DFT results

| formula | system | functional | remark | CQ(⁹¹Zr) [MHz] | site spin magnetisation (Voronoi-cell integration) [electrons] |
|---|---|---|---|---|---|
| monoclinic ZrO2 | hydrogen interstitial neighboring calcium on the zirconium site (H_i–Ca_Zr), charge 0, spin 1/2, about C1 symmetry, nucleus: Zr with 7 O at 2.07 to 2.23 Å, 3.56 Å from the atom with the most spin, mean of 2 alike | r2SCAN on HSE06 geometries | this charge is never the stable one | -21.5 | -0.004 |